Computed values

According to r²SCAN+U+rVV10, MnErCsBr6 (P312, No. 149) (remark: 4f levels left out) has a theoretical direct band gap of 4.20 eV.